We ran DD-r2SCAN on Al at a substitutional site paired with a lattice vacancy in diamond (C) (net spin 0 μB at charge +1 and 1 μB at charge 0) and found that its (+1/0) thermodynamic transition level above the valence band edge is 0.78 eV and its (+1/0) thermodynamic transition level below the conduction band edge is 4.81 eV. We ran ωB97X-D3(BJ) on the transition state of the gas-phase protolysis TaCl3I2 + HI → TaCl2I3 + HCl (singlet path) and found that its imaginary frequency ν‡ (absolute value) is 621 1/cm and its Hirshfeld charge of the first reactant fragment is -0.05 e.